With vdW-DF3-opt2, we obtain for SnPt2MoTe8 (P2/m) a density of states within about 0.4 eV of the Fermi level of 0.572 states/eV per atom. Calculations on VPt (Pm-3m) with DFT (r2SCAN) yield a density of 13.50 g/cm³, a mean distance to the nearest neighbour of 2.699 Å, a lattice constant a of 3.117 Å and a mean distance from the V site to its 8 nearest neighbours of 2.699 Å. With DFT (PBEsol), we obtain for CaCo5 (P6/mmm) (remark: without LO-TO splitting) a highest zone-center phonon of 289 cm-1. With DFT (r2SCAN), we obtain for Ta4CoFe3 (P4/mmm) a magnetic moment of 0.6 μB/atom. Calculations on Ti4N3 (Cmmm) with r2SCAN-L yield a volume of 11 Å³/atom. Calculations on MnNi10 (C2/m) with PBEsol+DMFT yield a largest lasting moment of a d shell in the paramagnet of 3.364 μB and a largest instantaneous moment of a d shell of 3.567 μB. Calculations on YV2Ru3 (P4/mmm) (at 9 GPa) with DFT (r2SCAN) (remark: doubtful: the average over energy may be far from the value at the Fermi level itself, and can even change the other way) yield a density of states within about 0.2 eV of the Fermi level of 0.781 states/eV per atom. Calculations on r-boron nitride (R3m) with DFT-LDA yield an electron effective mass of 0.50 m_e. Calculations on NaLiLuSbS4 (P2/m) with DFT (PBEsol) yield a formation energy of -1.3 eV/atom. Calculations on Pb2Sn2HgS5 (Cm) (+1.5% (001) biaxial strain, out-of-plane dimension fixed) with hybrid DFT (HSE06) yield an electron effective mass of 0.33 m_e. Calculations on LuCu2O4 (I41/a) with PBEsol+DMFT yield a largest lasting moment of a d shell in the paramagnet of 0.329 μB, a largest instantaneous moment of a d shell of 0.862 μB and a mass enhancement of the quasiparticles of 2.079. With PET-MAD-S 1.6 (machine-learned potential), we obtain for Al3GaN3P (P1) a longitudinal speed of sound in a polycrystal of 8.660 km/s, a transverse speed of sound in a polycrystal of 4.897 km/s and an elastic Debye temperature of 696.1 K. Calculations on RbAlSe2O8 (P-3m1) (pressure: 12 GPa) with HSE06+BSE yield a binding energy of the lowest direct exciton of 1.410 eV and a refractive index at 589 nm with excitons of 1.754. With r2SCAN+rVV10, we obtain for B4N2PSb (Cm) ((100)-plane biaxial strain: -2%) a volume of 11 Å³/atom. Calculations on Fe2MnNi (Fm-3m) with DFT-LDA yield a density of states within about 0.2 eV of the Fermi level of 2.176 states/eV per atom, a mean Fermi velocity of 1.319 10⁵ m/s, a spin polarisation near the Fermi level of -10.33 % and a largest spin moment on one atom of 2.406 μB. With MACE-MPA-0 (machine-learned potential), we obtain for MgMnCoPt (F-43m) a bulk modulus of 146 GPa.